DFT results

At the SevenNet-l3i5 (machine-learned potential) level, Y3ZrO [Pm-3m, cubic] (remark: without LO-TO splitting) shows a highest zone-center phonon of 274 cm-1.

At the DFT-PBEsol level, Mn3FeAl4 [P4/mmm, tetragonal] (remark: without LO-TO splitting) shows a highest zone-center phonon of 365 cm-1.

According to PET-OMat-S (machine-learned potential), Cd2GeSiAs4 [P1] (remark: without LO-TO splitting) has a highest zone-center phonon of 358 cm-1.

According to MACE-MPA-0+D3(BJ) (machine-learned potential), K4SnPb3Br12 [I4/m, tetragonal] (remark: without LO-TO splitting) has a highest zone-center phonon of 173 cm-1.

According to vdW-DF-C09, In4SnSb2Se [I-42m, tetragonal] (remark: without LO-TO splitting) has a highest zone-center phonon of 189 cm-1.

According to rev-vdW-DF2, NaCaTlSi [F-43m, cubic] (remark: without LO-TO splitting) has a highest zone-center phonon of 182 cm-1.

According to PET-OMat-S (machine-learned potential), Nb3Sn2 [P4/mbm] (remark: without LO-TO splitting) has a highest zone-center phonon of 245 cm-1.

At the DFT-PBEsol level, LaHgGa [P63/mmc] (remark: without LO-TO splitting) shows a highest zone-center phonon of 171 cm-1.

According to CHGNet 0.3.0 (machine-learned potential), La2NiTiO6 [R-3, rhombohedral] (remark: not the ground state; without LO-TO splitting) has a highest zone-center phonon of 598 cm-1.

At the PET-OMat-S (machine-learned potential) level, Ti4CrN5 [R-3m] (remark: without LO-TO splitting) shows a highest zone-center phonon of 563 cm-1.

According to LC-ωPBE, MnGa2S2Se2 [P1, triclinic] (remark: without LO-TO splitting) has a highest zone-center phonon of 380 cm-1.

At the rVV10 level, CH3N3O2S [P-1, triclinic] (at a pressure of 1 GPa) (remark: without LO-TO splitting) shows a highest zone-center phonon of 3101 cm-1.